Computed values

| Crystal | Case | Functional | Remark | a [Å] | c-axis lattice constant [Å] |
|---|---|---|---|---|---|
| Be-doped wurtzite ZnO with Be on 8.33% of cation sites | (0001) epitaxial film, -1% biaxial strain, alloy modeled by one Zn44Be4O48 SQS | DFT (PBEsol) | not checked against measurements | 3.150 | 5.189 |